| Crystal | Space group | System | Theory | Remark | Result |
|---|---|---|---|---|---|
| ordered Sc0.5Ga0.25Al0.25N | P3m1 | +1.6% biaxial strain parallel to (0001), zero out-of-plane strain | DFT-PBEsol | - | avg. NN distance r_NN 1.991 angstrom; shortest bond length from N to its first coordination sphere 1.883 angstrom; d_max from N to its first coordination shell 2.147 angstrom |
| SnTiS4 | P-3m1 | - | PBE+D3(BJ) | - | cell volume per atom 20.4 A^3/atom |
| ordered Mg0.5Zn0.5Se | P3m1 | ε_[11-20] = +1.5%, uniaxial | DFT-PBE | - | cell volume per atom 25.4 A^3/atom |
| ZnGePAs | R3m | under 2 GPa pressure | PBE+D3 | - | average DOS within approximately ±0.2 eV of the Fermi level 0.073 states/eV per atom |
| W2IrAg | Pmm2 | - | MACE-MPA-0 (machine-learned potential) | - | min. optical phonon freq. at Γ (imag. as negative) 52.19 1/cm |
| V2CoP2O10 | P2_1/c | - | DFT-r2SCAN | - | net magnetic moment μ 0.33 μB per atom |
| BaSrTi2O6 | Cm | -1.5% uniaxial strain along [010] | rigid-ion Morse (force field) | doubtful | E_strain 1.306 meV atom⁻¹; uniaxial tensile stress (negative in compression) -2.294 GPa |
| FeNiO2 | C2/m | +1% uniaxial strain along [010], other dimensions held | DFT-PBEsol | doubtful: the average over energy may be far from the value at the Fermi level itself, and can even change the other way | average DOS within approximately ±0.4 eV of the Fermi level 0.747 states/eV per atom |
| ordered ZrGe0.5Si0.5O4 | I-4 | biaxial ε_∥ = +1%, (100) plane | DFT-PBE | - | unit-cell edge length c 10.77 angstrom; density 5.395 g/cm³; avg. NN distance r_NN 1.803 angstrom; shortest bond length from Zr to its first coordination sphere 2.120 angstrom; d_max from Zr to its first coordination shell 2.381 angstrom; (100) out-of-plane strain -0.816 % |
| ordered Sc0.5In0.5N | Pm | - | DFT-PBEsol | - | hole effective mass m_h* harmonically averaged over directions 0.569 m0 |
| cubic perovskite NiKF3 | - | biaxial ε_∥ = -1.5%, (001) plane | DFT-r2SCAN | - | net magnetic moment μ 0.00 μB per atom |
| NbTiO4 | Cmmm | shear strain of +3% between the [001] and [010] directions | SevenNet-l3i5 (machine-learned potential) | - | E_strain 2.780 meV atom⁻¹; tangential stress 2.575 GPa |
| MoSnNb2S8 | - | free-standing 2D crystal, +1.6% uniaxial strain along the shortest lattice vector | DFT-PBE | - | work function φ 5.94 eV |
| MoS2 | - | free-standing 2D crystal, +4.5% in-plane biaxial strain | DFT-PBE | - | min. optical phonon freq. at Γ (imag. as negative) 260.2 1/cm |
| ordered Mg0.2Zn0.8O | P3m1 | biaxial ε_∥ = +1%, (0001) plane | rigid-ion Morse (force field) | - | E_strain 1.198 meV atom⁻¹; mean in-plane normal stress in the tension-positive convention 1.591 GPa |
| NbHfCSi | R3m | - | LAK | - | calculated band-gap energy 0.00 eV |